First-principles data

Ca₆Cl₆HgI₆S (R-3) / DFT (r2SCAN) / E_form: -2.04 eV atom⁻¹
half-Heusler MgPtSb / DFT (PBEsol) / average volume per atom: 20.6 Å3/atom
AlF₆Lu (P312) / hybrid DFT (HSE06) / calculated smallest direct band-gap energy E_g,dir: 10.04 eV
Pt₃Sc₂Ti (P4/mmm) / DFT (r2SCAN) / ρ_calc: 11.67 g cm⁻³ / cohesive energy E_c: 6.10 eV atom⁻¹ / Fermi-level density of states: 0.731 per eV per atom
AgAuH2S2 (P2/c) / r²SCAN+D4 / lowest Γ-point optical vibrational wavenumber: 19 cm⁻¹ / highest Γ-point phonon frequency including LO–TO splitting: 2556 cm⁻¹
Cl₆I₅Nb (P-1) / r²SCAN+rVV10 / E_form: -0.81 eV atom⁻¹
Cu₂Li₃P₂ (R-3m) / DFT (r2SCAN) / intrinsic resistivity at 300 K: 10.8 micro-ohm cm
otavite (CCdO₃) (R-3c) / DFT (r2SCAN) / ion-clamped dielectric constant: 3.13 / lowest Γ-point optical vibrational wavenumber: 91 cm⁻¹ / highest Γ-point phonon frequency including LO–TO splitting: 1546 cm⁻¹